First-principles data

formula & symmetry & system & functional & net spin moment [μ_B/atom] \\
\hline
MnFe2Co4Ni5 & Pmmm & +1.2% uniaxial strain along [001] & PBEsol & 1.4 \\
tetragonal BaMn$_{2}$F$_{8}$ & No. 97 & - & PBE+U & 0.0 \\